Computed values

| compound | symmetry | system | functional | result |
|---|---|---|---|---|
| tetragonal BaAu₂GaGe | I4̄m2 | In atom occupying a Ga lattice site, 11.1% In doping | DFT-r2SCAN | DOS within ~0.4 eV of E_F 0.443 states/eV per atom |
| monoclinic Ba₁₂Ni₄SiO₁₅ | C2 | - | DFT-HSE06 | cell parameter a 13.72 Å; b lattice parameter 7.954 Å; c 12.25 Å |